Computed values

Crystal  Symmetry  System  Theory  Remark  Voronoi atomic spin population ρ [electrons]
monoclinic HfO2  P21/c, monoclinic  pair made of O-site C and Hf-site Ta, charge 0, spin 1/2, on the O site with 4 Hf at a mean 2.20 Å, about C1 symmetry, nucleus: Hf with 6 O at 2.03 to 2.29 Å and 1 C at 2.25 Å, 2.25 Å from the atom with the most spin  r2SCAN on HSE06 geometries  this charge is never the stable one  0.022